Simulation summary

## BC* dissociation into B* and C* on Ru(0001)
r2SCAN+rVV10//rev-vdW-DF2 results
remark: the same calculation in rev-vdW-DF2 missed its lab check
E$_{TS}$ − E$_{IS}$, with the adsorbed reactant as initial state: 0.92 eV

## dissociation of adsorbed MoO(OH) into adsorbed MoO$_{2}$ and H on Mo(321)
RPBE//rev-vdW-DF2 results
E$_{TS}$ − E$_{IS}$, with the adsorbed reactant as initial state: 0.51 eV

## CH$_{3}$N(CH)NH$_{2}$* fragmentation step giving CH$_{3}$NCH* + NH$_{2}$* on an Rh(111) slab
optB88-vdW//rev-vdW-DF2 results
remark: the same calculation in rev-vdW-DF2 missed its lab check
E$_{TS}$ − E$_{IS}$, with the adsorbed reactant as initial state: 0.20 eV